Calculated properties

| Formula | Case | Functional | Remark | log10 of the single-defect diffusivity in the [111̄] direction in cm² s⁻¹ at 300 °C |
|---|---|---|---|---|
| Si vacancy on the Si termination of C11b-phase WSi₂(112) | top atoms shifted to the lowest form found in the cut's own cell | PBEsol + transition-state theory with r²SCAN vibrations | the same calculation in r2SCAN missed its lab check on pure metals' adatoms; may depend on the cell's size; this form of the face wouldn't be stable in equilibrium | -10.8 |